Calculated properties

Within HSE06, a V_N–2H complex near the interface of SiO2 on the polar Al0.25Ga0.75N faces (site in Al0.25Ga0.75N, distance to interface 1 = 1.3 Å, Al0.25Ga0.75N(0001) metal face next to SiO2) (remark: one site in one model; shallow levels aren't counted; the passivant doesn't stay bonded at the defect; the defect moves or rebonds away from this site; includes a wider rearrangement of the stack; its depth differs with its charge) is found to have a stable charge state at the VBM of Al0.25Ga0.75N of 3 e and a favored charge state under n-type-limit conditions, EF = EC of Al0.25Ga0.75N of -1 e.
a Ga dangling bond (backed by three N) with added NH2 near the interface of Al2O3 on Al0.25Ga0.75N(0001) (0.8 Å inside Al0.25Ga0.75N from interface 1, Al2O3/Al0.25Ga0.75N on the (0001) Ga face) was studied in HSE06 (remark: one site in one model; shallow levels aren't counted; a lower structure may be missing; the passivant also bonds to other atoms; its depth differs with its charge), where its stable charge state at the VBM of Al0.25Ga0.75N equals 2 e and its favored charge state under n-type-limit conditions, EF = EC of Al0.25Ga0.75N equals 0.00 e.
Within HSE06, substitutional Al on the Si site near the interface of Si3N4 on the polar faces of Al0.25Ga0.75N (0.8 Å into the amorphous Si3N4 from interface 2, the N face, (000-1), of Al0.25Ga0.75N against Si3N4, at a site bonded to 4 N) (remark: one site in one model; shallow levels aren't counted) is found to have a stable charge state at the VBM of Al0.25Ga0.75N of 0.00 e and a favored charge state under n-type-limit conditions, EF = EC of Al0.25Ga0.75N of -1 e.